Computed values

YAgNiB2C (space group I-4m2, #119) | PBEsol | elastic stiffness constant C33 314.0 GPa | elastic stiffness constant C44 44.65 GPa | direction-averaged Drude plasma frequency 4.721 eV | ab-plane unscreened plasma frequency 4.936 eV | intraband plasma energy for polarisation parallel to the c axis 4.260 eV | (ρλ)_avg over directions 10.98 10⁻¹⁶ Ω m²
SrCaGe2Se4 (space group P2/m, #10), (001) biaxial strain, ε = +1.2% | PET-OMat-S (machine-learned potential) | strain energy E_s 1.890 meV atom⁻¹ | average of the two in-plane principal stresses (tension taken as positive) 0.954 GPa
MgRhNiIn (space group F-43m, #216) | rVV10 | mean density of states in a window of roughly ±0.2 eV centred on E_F 0.591 states/eV per atom | mean Fermi velocity ⟨v_F⟩ 4.374 10⁵ m/s
Ta3Mo5 (space group Fmmm), on the lattice of W3Mo5 | HSE06 | mean density of states in a window of roughly ±0.2 eV centred on E_F 0.378 states/eV per atom
CdAlB4 (space group P6/mmm, #191) | r²SCAN (remark: doubtful) | c lattice constant 7.248 angstrom | Cd-site bond length averaged over the 12 nearest neighbours 2.737 angstrom
RbKIn2PbSn (space group Imm2, #44) | HSE06 | theoretical band gap 0.00 eV
orthorhombic PtSi (space group Pnma), +1% uniaxial strain along [001] | PBEsol | mean density of states in a window of roughly ±0.2 eV centred on E_F 0.242 states/eV per atom | strain energy E_s 0.999 meV atom⁻¹ | σ (uniaxial, tension positive) 1.996 GPa
titanium orthosilicate (TiSiO4) (space group Cmmm, #65), shear strain of +4.5% between the [010] and [001] directions | PET-MAD-S 1.6 (machine-learned potential) | strain energy E_s 7.515 meV atom⁻¹ | shear stress 5.923 GPa
MoSi (space group Cmcm) | revTPSS | volume per atom 13.9 Å3/atom
Mg2LaCuP3 (space group P6_3/mmc, #194) | HSE06 | mean density of states in a window of roughly ±0.4 eV centred on E_F 0.258 states/eV per atom
Zr3ScFe2Pd2 (space group I4mm, #107) | vdW-DF-cx | mean density of states in a window of roughly ±0.4 eV centred on E_F 0.825 states/eV per atom | spin polarization ratio near the Fermi energy 11.13 % | maximum spin magnetic moment on a single atom 1.081 μ_B
Ba2AuAs (space group Fm-3m) | PBEsol on HSE06 bands + spin-orbit coupling | mean mobility of electrons over crystal directions at 300 K 408.0 cm² V⁻¹ s⁻¹ | direction-averaged hole drift mobility at 300 K 110.4 cm² V⁻¹ s⁻¹
MgGeSe2 (space group P-3m1) | N12-SX | volume per atom 21.5 Å3/atom
GeSi2 (space group P-3m1, #164) | Tersoff (force field) | volume per atom 20.8 Å3/atom
KRuSe2 (space group R3m, #160) | mBEEF | E_form -0.55 eV per atom
VCr (space group Pm-3m), on the lattice of VMo | LDA | magnetization M 0.00 μB/atom